| crystal | space group | case | method | remark | result |
|---|---|---|---|---|---|
| calcium and tantalum co-doped ZrO2, monoclinic P21/c polymorph, 3.12% and 6.25% of cation sites respectively | - | fully relaxed, single Zr29Ta2CaO64 SQS | r2SCAN+rVV10 | - | ρ 6.049 g/cc; effective polar vibrational mode frequency 345 1/cm |
| polar o-ZrO2 with 3.12% of the cations replaced by Ba and 1.56% of the O sites left vacant as compensation | - | (111) film, in-plane biaxial strain -2%, a single quasi-random Zr31BaO63 configuration | r2SCAN+rVV10 | - | ρ 6.176 g/cc; effective polar vibrational mode frequency 312 1/cm |
| 6.25 cat.% Gd + 3.12 cat.% Ge co-doped tetragonal ZrO2 (P42/nmc) with compensating O vacancies on 1.56% of O sites | - | fully relaxed, single Zr29Gd2GeO63 SQS | r2SCAN+rVV10 | - | ρ 6.215 g/cc; effective polar vibrational mode frequency 247 1/cm |
| polar o-Hf0.5Zr0.5O2 with 6.25% of the cations replaced by Al and 1.56% of the O sites left vacant as compensation | - | (001) film, in-plane biaxial strain -2%, a single quasi-random Hf15Zr15Al2O63 configuration | r2SCAN+rVV10 | - | ρ 8.209 g/cc; effective polar vibrational mode frequency 307 1/cm |
| polar orthorhombic (Pca21) ZrO2 | - | (001) film at -3% biaxial strain | r2SCAN+rVV10 | - | ρ 6.283 g/cc; effective polar vibrational mode frequency 333 1/cm |
| polar orthorhombic Hf0.5Zr0.5O2 (space group 29) with a cation-site Te fraction of 6.25% | - | fully relaxed, single Hf15Zr15Te2O64 SQS | r2SCAN+rVV10 | - | ρ 8.168 g/cc; effective polar vibrational mode frequency 304 1/cm |
| MoSi2 | I4/mmm | randomly placed Si atoms on Mo sites, 12.2 per 100 lattice sites, or 37% of the Mo sites | GGA-PBEsol | the lattice partly rebuilt itself on relaxing | mass density 5.05 g/cc; volume change relative to the perfect crystal with the same number of lattice sites (uncertainty at least 0.5 percentage points) 5.3 % |
| wurtzite ZnO co-doped with Li (8.33% of cation sites) and Ga (8.33% of cation sites) | - | fully relaxed, single Zn40Li4Ga4O48 SQS | r2SCAN+rVV10 | - | ρ 5.521 g/cc; effective IR-active phonon frequency for E ⊥ c 397 1/cm; effective polar phonon frequency along the c axis 367 1/cm |